When an O DB with three Hf back bonds near the amorphous HfO2/monolayer MoS2 interface (within non-crystalline HfO2, 1.5 Å from interface no. 2) is calculated with HSE06+D3(BJ) (remark: one site in one model; the defect moves or rebonds away from this site; this method missed its lab check), the transition level above valence band of monolayer MoS2 (+1/-1) is 0.59 eV, the transition level below conduction band of monolayer MoS2 (+1/-1) is 1.53 eV, the transition level above valence band of amorphous HfO2 (+1/-1) is 1.49 eV and the transition level below conduction band of amorphous HfO2 (+1/-1) is 4.06 eV.